1. [VCl(OH)$_{3}$(H$_{2}$O)]⁻(aq), trigonal bipyramidal, triplet: ωB97M-V/SMD//B3LYP-D4 with 12 explicit outer waters summed IAO partial charge of the outer waters -0.32 e
2. the reaction Al(CH3)Cl* → AlCl* + CH3* on Mo(111): r²SCAN+rVV10//rev-vdW-DF2 (remark: the same calculation in rev-vdW-DF2 missed its lab check) reaction barrier measured from the adsorbed reactant 0.53 eV
3. gaseous InF(NH2)2, name: diamidofluoroindium: PBE0-D3(BJ)//ωB97X-D3(BJ) (remark: not checked against measurements) first vertical ionization energy 9.52 eV, adiabatic ionisation potential (AIP) 8.92 eV, EA_ad 1.00 eV, VDE (anion) 2.02 eV
4. α-Al$_{2}$O$_{3}$(0001), hydroxylated, 15.3 bridging OH groups/nm², reaction O-H* + O-AlMe(OiPr)* → (O)2Al(OiPr)* + CH4 (later ligand exchange; following O-H* + AlMe2(OiPr) → O-AlMe(OiPr)* + CH4; the grafted Al is bonded to one O and one OH of the surface), surface supercell of 1.37 nm²: rev-vdW-DF2//r²SCAN+rVV10 (remark: not checked against measurements) reaction energy ΔE$_{r}$ to the isolated products -0.54 eV, ΔE$_{r}$ to the adsorbed product state, prior to desorption -0.73 eV, ΔE$_{des}$ of the gaseous product 0.19 eV
5. tetragonal LaRhIn$_{5}$ (space group P4/mmm), crystal structure from r2SCAN: HSE06 + Boltzmann transport with a constant mean free path (remark: not checked against measurements) transverse orbital magnetoresistance Δρ/ρ at Bλ = 100 T nm (averaged over three axes) 1.9 %, transverse orbital magnetoresistance Δρ/ρ at Bλ = 1000 T nm (averaged over three axes) 39 %, orbital Δρ$_{∥}$/ρ$_{0}$ averaged over three axes at Bℓ = 100 T·nm 0.62 %, orbital Δρ$_{∥}$/ρ$_{0}$ averaged over three axes at Bℓ = 1000 T·nm 10 %
6. Be-substituted wurtzite ZnO (25% cation-site substitution), (0001)-oriented film at -3% biaxial strain, single Zn$_{36}$Be$_{12}$O$_{48}$ special quasirandom structure: r²SCAN+rVV10 (remark: not checked against measurements) unit-cell edge length a 2.996 Å, cell length c 5.132 Å
7. tetragonal Lu$_{2}$Pd$_{2}$In (space group P4/mbm), crystal structure from r2SCAN: DFT-PBEsol ρ₀λ product along a (constant mean free path approximation) 20.7 ×10⁻¹⁶ Ω m², ρ₀λ product along c (constant mean free path approximation) 14.5 ×10⁻¹⁶ Ω m², ρλ product (constant mean free path, from the direction-averaged conductivity) 18.1 ×10⁻¹⁶ Ω m²
8. intermediate complex in the ligand exchange ScCl$_{3}$ + AlH(CH$_{3}$)$_{2}$ → ScHCl$_{2}$ + Al(CH$_{3}$)$_{2}$Cl in the gas phase, spin multiplicity 1, containing both the breaking and the forming bonds: ωB97X-D3(BJ) d(Sc–Cl) for the bond broken by the reaction 2.41 Å, Mayer bond order of the Sc–Cl bond broken in the reaction 0.67, d(Al–H) for the bond broken by the reaction 1.71 Å, Mayer bond order of the Al–H bond broken in the reaction 0.43, r(Sc–H) for the bond made in the reaction 1.92 Å, Mayer bond order of the Sc–H bond formed in the reaction 0.52
9. Si–Ge bond-breaking reaction of the SiGe model cluster Si(GeH$_{3}$)(OH)$_{2}$-GeH$_{3}$ with HF and HCl in water, 3 extra explicit H2O, [preassociated etchant] = 1 M, associative mechanism: ωB97M-V/C-PCM//B3LYP-D4 (remark: this method missed its lab check; in ωB97M-V/SMD it lies below a neighboring minimum, so is no barrier from that side) ΔG(separated reactants → TS3) at 25 °C with 2 H transfers in TS3 64.5 kJ/mol
10. non-crystalline In–Ga–Zn oxide with [In]:[Ga]:[Zn] = 1:1:2, O atom (bonded to 2 In and 2 Zn; 2.91 Å from the defect) at interstitial H (charge -1; as a hydroxyl; nearest metals Zn at 2.3 Å, Zn at 2.3 Å, Ga at 2.5 Å, Ga at 2.8 Å and In at 3.0 Å): LAK on r²SCAN geometries (remark: such values missed their lab check; a learned potential made the glass; metals trap two of the electrons, and in HSE06 such forms are almost never as stable as charge +1) C_Q(¹⁷O) -0.94 MHz
11. the gas-phase reaction TaCl4(NiPr2) → TaCl4 + NiPr2: a collision-limit estimate on PBE0-D3(BJ) (remark: not checked against measurements) upper limit of log10 k∞ (k∞ in s⁻¹) at 200 °C -12.7, upper limit of log10 k∞ (k∞ in s⁻¹) at 300 °C -7.0, upper limit of log10 k∞ (k∞ in s⁻¹) at 400 °C -3.0
12. single ruthenium adatom at a B step with a triangular microfacet on Ru(0001), with Bi in every third edge site: r²SCAN+rVV10 (remark: the adatom is metastable, as it's lower once it enters or rearranges the surface; the program warned about an electronic state; functionals disagree on its spin; the slab's magnetism may be an artefact; the added element's arrangement is assumed) relative energy of the lower-edge step site (terrace = 0) -0.667 eV
13. first transition state in the aqueous oxidation of the Si-H bond of Si(SiH3)(PH2)(OH)-H (a cluster model of silicon with phosphorus) by HO2⁻, 3 further explicit waters, etchant at 1 mol/L, multistep oxidation; at this point: Si-O forms: ωB97M-V/SMD//B3LYP-D4 Si(central)–H(leaving) Wiberg index 0.84, central Si atomic charge (IAO) 0.85 e, IAO partial charge of the leaving hydrogen atom -0.22 e, Wiberg index for the partially formed Si-O bond 0.17
14. polar Pca2₁ Hf$_{0.5}$Zr$_{0.5}$O$_{2}$ with cation-site Al and anion-site F fractions of 12.5% and 6.25% respectively, stress-free, one Hf$_{14}$Zr$_{14}$Al$_{4}$O$_{60}$F$_{4}$ SQS, monodomain, 1 = long axis, 3 = polarization direction with fluorite as the nonpolar reference: DFT (LDA) (remark: not checked against measurements; a more distorted form of the stress-free polar phase is lower) 33 component of the piezoelectric stress tensor e -1.63 C/m², 31 component of the piezoelectric stress tensor e -1.84 C/m², 32 component of the piezoelectric stress tensor e -1.62 C/m², 15 component of the piezoelectric stress tensor e -0.36 C/m², 24 component of the piezoelectric stress tensor e 0.69 C/m²
15. thermal ALD of Al3Ta on Al-terminated Al3Ta(110) from TaF5, then AlH3(N(CH3)3), doses: 10 Pa for 2 s then 100 Pa for 10 s, with 5 s purges: a mean-field microkinetic model on r²SCAN+rVV10//rev-vdW-DF2 (worse than guessing on published processes) (remark: this model missed its lab check; some by-products' volatility is assumed; the cycles deposit an excess of the co-reactant's metal, with solid AlF3 favoured; the co-reactant alone keeps depositing its own metal) net GPC (Al, 200 °C) 270 atoms/nm², net GPC (Ta, 200 °C) 0.070 atoms/nm²
16. alpha-quartz SiO$_{2}$ (space group P3$_{2}$21), silicon self-interstitial, most stable configuration of each charge state: DD-r²SCAN (remark: not checked against measurements) relaxation volume of the defect with charge +2, electron chemical potential at the VBM 22.3 Å3, relaxation volume of the defect with charge +2, electron chemical potential at the CBM 63.6 Å3, rate of change of the formation energy with equibiaxial tensile strain in (001), charge +2, Fermi level at the top of the valence band -105 meV/%, lowest slope of formation energy vs. tensile strain among defect orientations, uniaxial stress along [100], charge +2, Fermi level at the valence band maximum -103 meV/%, max. dE_f/dε over orientations (uniaxial stress ∥ [100], tensile ε > 0, q = +2, E$_{F}$ = E$_{VBM}$) 8 meV/%
17. gas-phase dissociation Rh(hfac)(C2H4)2 → Rh(C2H4)2 + hfac, hfac: hexafluoroacetylacetonato: PBE0-D3(BJ)//ωB97X-D3(BJ) (remark: not checked against measurements) ΔE$_{diss}$(0 K) 4.01 eV
18. TiN (space group Fm-3m), randomly placed C atoms on N sites, 12.0 per 100 lattice sites, or 24% of the N sites, atoms at rest, averaged over directions: r²SCAN + Kubo-Greenwood on PBEsol geometries (remark: not checked against measurements; over 15% unsure, as the sampled cells differ) electrical resistivity in the T → 0 limit 7.3 micro-ohm cm, concentration-normalised residual resistivity of the defects 0.61 μΩ cm per % of sites
19. the aqueous cleavage of the Ge-Si bond of GeH2(SiH3)-SiH3 (a cluster model of SiGe) by HF with H3O⁺, 3 further explicit waters, etchant at 1 mol/L, its parts already together, direct path with no adduct: LC-ωPBE-D3(BJ)/SMD//B3LYP-D4 (remark: this method missed its lab check; the change with temperature is unreliable; ωB97M-V's barriers for Ge and SiGe are far above those from measured etch rates) log10(k$_{Eyring}$/s⁻¹) per bond at 80 °C with 1 mol/L pre-associated etchant -27.0
20. polar orthorhombic (Pca21) ZrO2 with Sc on 12.5% of the cation sites and Ta on 12.5% of the cation sites, stress-free, one quasi-random Zr24Sc4Ta4O64 cell: DFT-PBEsol (remark: not checked against measurements) unit-cell edge length a 5.233 Å, unit-cell parameter b 5.018 Å, cell length c 5.046 Å
21. dissociation of adsorbed CH$_{3}$N into adsorbed CH$_{2}$N and adsorbed H on the Si-terminated (021) surface of C49-TiSi$_{2}$ (indexed with a < c < b): r²SCAN+rVV10//rev-vdW-DF2 (remark: not checked against measurements) surface reaction energy ΔE, each adsorbate in its own cell 0.19 eV
22. peroxide O-O dimer (self-trapped holes, defect charge +2) in amorphous In-Ga-O (1:2 In:Ga), on atoms within a few angstroms of one oxygen site at the valence band top, originally bonded to gallium at 1.95 Å and indium at 2.14 and 2.23 Å: HISS (remark: a learned potential made the glass; not checked against measurements, and a related check on crystals missed; one site in one model) transition level (0/+2) below E$_{c}$ 1.94 eV, transition level (0/+2) above E$_{v}$ 1.93 eV
23. Σ = 19 (331) symmetrical tilt boundary about the [1$\bar{1}$0] axis in b.c.c. Nb: DFT (r2SCAN) (remark: not checked against measurements; the work of separation may be too high; may not be converged; may depend on the cell's size) work of separation 3.72 J m⁻²
24. In$_{2}$O$_{3}$ (amorphous), In atom (bonded to 5 O at 2.07 to 2.38 Å), pristine structure from quench run 4: r²SCAN with semicore states (remark: such values missed their lab check, which had only other elements; a learned potential made the glass) quadrupole coupling constant C_Q of ¹¹⁵In 292 MHz
25. cubic NiAl (space group Pm$\bar{3}$m), freestanding 3.04-nm-thick (110)-oriented thin film, slab of 15 atomic layers, ordered N adlayer (8.6 atoms/nm²) on the top surface, 300 K, transport along [001]: DFT (r2SCAN) (remark: not checked against measurements; the adsorbed layer is unstable against desorbing as molecules) ballistic conductance per unit width 31.6 G₀/nm, Sharvin conductance per unit area 0.806 ×10¹⁵ S/m², ballistic conductance per area normalized to the bulk value 0.816, bulk-normalized conductivity (CRTA, same τ as bulk) 0.642, G$_{bal}$/G$_{bal}$,clean along the same crystal direction 0.855
26. amorphous Si$_{3}$N$_{4}$ film surface with NH$_{2}$ and NH site densities of 4.3 and 4.3 nm⁻², respectively, reaction Ru(dmbd)(CO)3 → RuC9H10O3(NH2)* (in which the surface's Si-N bond parts, with what it took from the surface in brackets; Ru(dmbd)(CO)3 = tricarbonyl(2,3-dimethylbutadiene)ruthenium) at a full inhibitor layer of acetylacetone (enol) (bound by Hacac + NH2* → C5H7O2* + NH3; 3.4 per nm²), supercell area of 1.16 nm²: rev-vdW-DF2//r²SCAN+rVV10 (remark: not checked against measurements; from a constrained structure, not a true saddle; its edge-sharing tetrahedra may be unusually reactive; one patch of a glass that a learned potential made; other bonds change too; the slab has a lower form) transition-state level, with the zero of energy at the separated reactants 3.63 eV, activation barrier from the adsorbed state 4.16 eV, increase in TS energy caused by the inhibitor, relative to the uninhibited surface, each at its best site 2.63 eV
27. non-crystalline In–Ga–Zn oxide with [In]:[Ga]:[Zn] = 1:1:4, O atom (bonded to 2 In and 2 Zn; to 2 In and 1 Zn without the defect; 3.97 Å from the defect) at an O vacancy holding two H (charge +2; as one H on metal and a hydroxyl; the missing O was bonded to 2 Ga and 1 Zn; nearest metals Ga at 1.8 Å, Zn at 1.9 Å, Ga at 2.0 Å, Ga at 3.2 Å and Ga at 3.4 Å): HSE06 on r²SCAN geometries (remark: such values missed their lab check; a learned potential made the glass) C_Q(¹⁷O) -2.33 MHz
28. one N atom replacing one O atom in amorphous In-Ga-Zn oxide (In:Ga:Zn atomic ratio 3:1:2), mean over 3 sites with 3 In around the defect's anion, Fermi level at the conduction band minimum, against ½N2 and ½O2: hybrid DFT (HSE06) (remark: a learned potential made the glass; not checked against measurements, and a related check on crystals missed) defect formation energy E^f[X^q] for q = -1 4.61 eV
29. unsupported (112) nanosheet comprising 8 cationic layers of t-ZrO$_{2}$ (P42/nmc), indices based on a 3.6 × 3.6 × 5.2 Å unit cell, 1×2 in-plane supercell, no adsorbates: r²SCAN+rVV10 (remark: not checked against measurements; it may have no barrier to the lower form; only metastable) ⟨d$_{M}$–O⟩ for μ_2-O at the lower-E$_{vac}$ surface 2.02 Å, avg. O Bader charge (bound to 2 cations, lower-E$_{vac}$ face) -1.25 e, ⟨d$_{M}$–O⟩ for μ_3-O at the lower-E$_{vac}$ surface 2.15 Å, avg. O Bader charge (bound to 3 cations, lower-E$_{vac}$ face) -1.32 e
30. CH$_{3}$CH(CH$_{3}$)CH$_{3}$(ads) → CH$_{3}$CH(CH$_{2}$)CH$_{3}$(ads) + H(ads) on Al-terminated Al$_{3}$Ti(110): harmonic transition-state theory on RPBE//rev-vdW-DF2 (remark: the reactant is unbound in this method, so this means little) log10 k$_{fwd}$ (s⁻¹) at 200 °C -6.3, log10 k$_{fwd}$ (s⁻¹) at 300 °C -3.1, log10 k$_{fwd}$ (s⁻¹) at 400 °C -0.8
31. isolated neutral Ar–Ca atom pair, lowest-energy electronic solution found, vs. two non-interacting atoms: scalar-relativistic r²SCAN (remark: not checked against measurements) interaction energy at a separation of 0.5 Å 834.4 eV, interaction energy at a separation of 0.6 Å 510.4 eV, interaction energy at a separation of 0.7 Å 333.1 eV, interaction energy at a separation of 0.8 Å 214.3 eV, interaction energy at a separation of 0.9 Å 137.8 eV, interaction energy at a separation of 1 Å 92.49 eV
32. Ga-substituted wurtzite Al$_{0.75}$Sc$_{0.25}$N (8.33% cation-site substitution), zero pressure, one Al$_{32}$Sc$_{12}$Ga$_{4}$N$_{48}$ SQS, single-domain state: r²SCAN+rVV10 (remark: this method missed its lab check) d33 piezoelectric coefficient 13.4 pm/V, d31 piezoelectric coefficient -5.1 pm/V, d15 piezoelectric coefficient -2.7 pm/V, effective d33,f of a film clamped by its substrate, along c 8.32 pm/V